- aqueous-phase [Cu(C₂H₄NO₂)(H₂O)₄]+, octahedral, doublet, ligand bound by 1 amine N and 1 carboxyl O; ligand, in any protonation state: glycinate: B3LYP-D4/C-PCM with no outer waters O-H bond length of the most positive H 0.972 Å, zero-point energy 437.8 kJ/mol, coordination number of Cu 6
- [Ti(C₆H₅O₃)(OH)₃(H₂O)] dissolved in water, distorted octahedral, singlet, ligand bound by 1 carbonyl O and 1 phenolic O; ligand, in any protonation state: maltolate: B3LYP-D4/C-PCM with no outer waters O-H bond length of the most positive H 0.970 Å, zero-point energy 432.7 kJ/mol, coordination number of Ti 6
- aqueous [CoCl(H2O)5]⁺, octahedral, quartet: B3LYP-D4/C-PCM with no outer waters O-H bond length of the most positive H 0.971 Å, zero-point energy 323.8 kJ/mol, coordination number of Co 6
- aqueous [Fe(NO3)3(H2O)2], pentagonal bipyramidal, sextet, ligand bound by 5 O; ligand, in any protonation state: nitrate: B3LYP-D4/C-PCM with no outer waters O-H bond length of the most positive H 0.973 Å, zero-point energy 257.9 kJ/mol, coordination number of Fe 7
- aqueous-phase [Ir(OH)₃(H₂O)₃]+, octahedral, one unpaired electron: B3LYP-D4/C-PCM with no outer waters O-H bond length of the most positive H 0.976 Å, zero-point energy 312.7 kJ/mol, coordination number of Ir 6
- [Hf(NH₂O)(OH)₃(H₂O)₂] dissolved in water, distorted pentagonal bipyramidal, singlet, ligand bound by 1 O on N and 1 amine N; ligand, in any protonation state: hydroxylamine: B3LYP-D4/C-PCM with no outer waters O-H bond length of the most positive H 0.971 Å, zero-point energy 304.4 kJ/mol, coordination number of Hf 7
- [Ge(C₆H₅O₇)(OH)₂(H₂O)]⁻(aq), octahedral, singlet, ligand bound by 1 alcohol O and 2 carboxyl O, protonated at carboxyl O; ligand, in any protonation state: citrate: B3LYP-D4/C-PCM with no outer waters O-H bond length of the most positive H 0.973 Å, zero-point energy 451.6 kJ/mol, coordination number of Ge 6
- aqueous C₅H₁₀NO₄⁺ ion, singlet, protonated at amine N and carboxyl O ×2; ligand, in any protonation state: L-glutamate: B3LYP-D4/C-PCM with no outer waters O-H bond length of the most positive H 0.977 Å, zero-point energy 434.8 kJ/mol